Calculated properties

We ran DFT (PBEsol) on Ni6 Sb1 Te2 (space group I4mm) (+1.12% shear strain between [001] and [100]) and found that its density of electronic states g(E) within roughly 0.2 eV on either side of the Fermi level is 0.706 states/eV per atom, its strain energy is 0.340 meV atom⁻¹ and its shearing stress (τ) is 0.647 GPa.
We ran DFT (PBEsol) on BaLaFe2O6 (space group Fm-3m) and found that its density of electronic states g(E) within roughly 0.2 eV on either side of the Fermi level is 0.338 states/eV per atom, its spin polarization near the Fermi level is -45.90 % and its highest spin moment of any atom is 2.751 Bohr magnetons.
When PtAu3 (space group Pm-3m) (on the lattice of Ru3Pt) is calculated with rev-vdW-DF2 (remark: doubtful), the density of electronic states g(E) within roughly 0.2 eV on either side of the Fermi level is 0.394 states/eV per atom and the Fermi velocity averaged over the Fermi surface is 7.334 10⁵ m/s.
We ran DFT (PBEsol) on N1 Ta1 Ti1 (space group P31m) and found that its density of electronic states g(E) within roughly 0.2 eV on either side of the Fermi level is 0.429 states/eV per atom.
When Fe1 Ni1 Pt1 (space group P3m1) (+3% biaxial strain in the (0001) plane) is calculated with optB86b-vdW, the density of electronic states g(E) within roughly 0.2 eV on either side of the Fermi level is 1.005 states/eV per atom, the Fermi velocity averaged over the Fermi surface is 3.447 10⁵ m/s, the spin polarization near the Fermi level is -62.20 %, the highest spin moment of any atom is 2.846 Bohr magnetons, the strain energy is 27.16 meV atom⁻¹ and the half-trace of the in-plane stress tensor (compression negative) is 10.35 GPa.
When Ga1 In1 Te2 (space group P4/mmm) is calculated with PW91, the density of electronic states g(E) within roughly 0.2 eV on either side of the Fermi level is 0.474 states/eV per atom.
When Co1 Fe2 Pd5 (space group P4/mmm) (-1.5% biaxial strain in the (100) plane) is calculated with WC, the density of electronic states g(E) within roughly 0.2 eV on either side of the Fermi level is 0.686 states/eV per atom, the spin polarization near the Fermi level is -56.02 % and the highest spin moment of any atom is 3.123 Bohr magnetons.
We ran DFT (PBE) on As2 Ba1 Hg1 Sr1 (space group P3m1) (remark: doubtful) and found that its density of electronic states g(E) within roughly 0.2 eV on either side of the Fermi level is 0.095 states/eV per atom.
When tetragonal WSi2 (-0.8% biaxial strain in the (001) plane) is calculated with DFT (PBE), the density of electronic states g(E) within roughly 0.2 eV on either side of the Fermi level is 0.092 states/eV per atom, the strain energy is 2.824 meV atom⁻¹ and the half-trace of the in-plane stress tensor (compression negative) is -4.156 GPa.
We ran DFT (PBEsol) on Al1 In1 N1 Sb1 (space group P3m1) (+3% shear strain between [11-20] and [1-100]) and found that its density of electronic states g(E) within roughly 0.2 eV on either side of the Fermi level is 0.240 states/eV per atom and its shearing stress (τ) is 0.429 GPa.
We ran DFT-LDA on VPtTe4 (space group P2/m) (+1% biaxial strain in the (001) plane) and found that its density of electronic states g(E) within roughly 0.2 eV on either side of the Fermi level is 0.680 states/eV per atom, its spin polarization near the Fermi level is 53.84 % and its highest spin moment of any atom is 1.609 Bohr magnetons.
When Ag1 As1 Sn1 (space group P42/mmc) (on the lattice of AgPbAs) is calculated with DFT (r2SCAN), the density of electronic states g(E) within roughly 0.2 eV on either side of the Fermi level is 0.283 states/eV per atom.
We ran TPSS on monoclinic TiO (space group C2/m) and found that its density of electronic states g(E) within roughly 0.2 eV on either side of the Fermi level is 0.357 states/eV per atom.
When Hf1 N1 (space group Fm-3m) (on the lattice of TiN) is calculated with DFT (PBEsol), the density of electronic states g(E) within roughly 0.2 eV on either side of the Fermi level is 0.243 states/eV per atom, the Fermi velocity averaged over the Fermi surface is 12.85 10⁵ m/s, the isotropic shear modulus μ (Hill approximation) is 277.3 GPa, the modulus of elasticity (Hill average) is 726.5 GPa, the second-order elastic constant C11 is 1463 GPa and the second-order elastic constant C12 is 223.9 GPa. In the lab, unstrained Hf1 N1 (NaCl type, Fm-3m) shows a Young's modulus of 464 GPa. In the lab, unstrained Hf1 N1 (cubic, Fm-3m) shows a shear modulus of 202 GPa.
We ran DFT (PBE) on Co2Ni2SiGe3 (space group Pm) (-3% uniaxial strain along [010]) and found that its density of electronic states g(E) within roughly 0.2 eV on either side of the Fermi level is 0.388 states/eV per atom.
We ran WC on Mo1 O6 W1 (space group P4/mmm) (remark: doubtful) and found that its density of electronic states g(E) within roughly 0.2 eV on either side of the Fermi level is 0.073 states/eV per atom.
We ran DFT (PBEsol) on C1 In1 Sc1 Ti1 (space group P-6m2) (+3.6% shear strain between [0001] and [11-20]) and found that its density of electronic states g(E) within roughly 0.2 eV on either side of the Fermi level is 0.619 states/eV per atom, its strain energy is 3.797 meV atom⁻¹ and its shearing stress (τ) is 1.999 GPa.
We ran PW91 on B4 Cr1 Fe1 (space group P-6m2) and found that its density of electronic states g(E) within roughly 0.2 eV on either side of the Fermi level is 0.477 states/eV per atom.
We ran optB88-vdW on C1 Ge1 Si1 Sn1 (space group P3m1) and found that its density of electronic states g(E) within roughly 0.2 eV on either side of the Fermi level is 0.180 states/eV per atom.
We ran DFT (PBEsol) on SnSi7 (space group P3m1) (+2% biaxial strain in the (0001) plane) and found that its density of electronic states g(E) within roughly 0.2 eV on either side of the Fermi level is 0.086 states/eV per atom, its strain energy is 9.658 meV atom⁻¹ and its half-trace of the in-plane stress tensor (compression negative) is 3.550 GPa.
When Au2 Cd1 Li1 Pt4 (space group Pmmm) (+2.4% biaxial strain in the (001) plane) is calculated with DFT (r2SCAN), the density of electronic states g(E) within roughly 0.2 eV on either side of the Fermi level is 0.431 states/eV per atom.
We ran rSCAN on Ni5In4Sn (space group Cm) (on the lattice of Cu5In4Sn) and found that its density of electronic states g(E) within roughly 0.2 eV on either side of the Fermi level is 0.708 states/eV per atom.
We ran DFT (r2SCAN) on AlB2-type WB2 and found that its density of electronic states g(E) within roughly 0.2 eV on either side of the Fermi level is 0.435 states/eV per atom and its Fermi velocity averaged over the Fermi surface is 7.895 10⁵ m/s.
We ran DFT (r2SCAN) on C2 Ge1 Sn1 Ta2 (space group P3m1) (+1% biaxial strain in the (0001) plane, other dimensions held) and found that its density of electronic states g(E) within roughly 0.2 eV on either side of the Fermi level is 0.494 states/eV per atom.